{"compound": "monoclinic Ca₂BiF", "space_group": "P2₁/c", "method": "r²SCAN+rVV10", "C46 [GPa]": -0.7}
{"compound": "rhombohedral SrOsCl₆", "space_group": "R3̄m", "method": "r²SCAN+rVV10", "m_h (∥ ab) [m₀]": 10, "hole effective mass along the c axis [m₀]": 4.9}